We ran r²SCAN on a Ga atom (bonded to 4 O; 3.78 Å from the defect) at an O vacancy (charge +2; the missing O was bonded to 1 In and 2 Ga; nearest metals Ga at 2.2 Å, In at 2.5 Å, Ga at 2.7 Å, Ga at 3.2 Å and In at 3.7 Å) in amorphous InGaZnO4 (cooled at 3 K/ps) (remark: such values missed their lab check; a learned potential made the glass; includes a lasting rearrangement of the glass) and found that its ⁷¹Ga C_Q is 6.2 MHz and its η_Q is 0.66.